Calculated properties

3-atom Ag cluster on Ru(0001), with a full layer of H in fcc hollows, prior to any reaction with the substrate; GGA-PBEsol (remark: the same calculation in r2SCAN+rVV10 missed its lab check); energy of the heaped or upright form less the flat-lying form: 0.31 eV
W_5 on TiN(111) with the next N plane completely substituted by NH groups, prior to any reaction with the substrate; RPBE (remark: the same calculation in r2SCAN+rVV10 missed its lab check; rests on an intact structure that is metastable against reacting with the surface; an idealized termination); energy of the heaped or upright form less the flat-lying form: -4.83 eV
2-atom iridium nucleus on the clean GaN(10-10) surface, prior to any reaction with the substrate; rev-vdW-DF2 (remark: the same calculation in r2SCAN+rVV10 missed its lab check); energy of the heaped or upright form less the flat-lying form: 1.98 eV
3-atom gold nucleus on the clean MgO(100) surface, prior to any reaction with the substrate; rev-vdW-DF2 (remark: the same calculation in r2SCAN+rVV10 missed its lab check; the flat form isn't level); energy of the heaped or upright form less the flat-lying form: -0.22 eV
clean α-Al2O3(0001) surface with an adsorbed W_2 cluster, prior to any reaction with the substrate; GGA-PBEsol (remark: the same calculation in r2SCAN+rVV10 missed its lab check; the heaped form may be barely stable, or a saddle); energy of the heaped or upright form less the flat-lying form: 1.47 eV
clean α-MoO3(010) surface with an adsorbed Ir_3 cluster, prior to any reaction with the substrate; rev-vdW-DF2 (remark: the same calculation in r2SCAN+rVV10 missed its lab check); energy of the heaped or upright form less the flat-lying form: 1.13 eV
a 4-atom Cu cluster on α-cristobalite SiO2(101) with 4.9 F per nm², unreacted with the surface; rev-vdW-DF2 (remark: the same calculation in r2SCAN+rVV10 missed its lab check); energy of the heaped or upright form less the flat-lying form: -0.09 eV
In_3/W2N(001), tetragonal β-Mo2N prototype, unterminated, prior to any reaction with the substrate; r2SCAN+rVV10 (remark: this method missed its lab check; the program warned about an electronic state; the slab's magnetism may be an artefact; the surface is metastable, as it has a lower form); energy of the heaped or upright form less the flat-lying form: 0.89 eV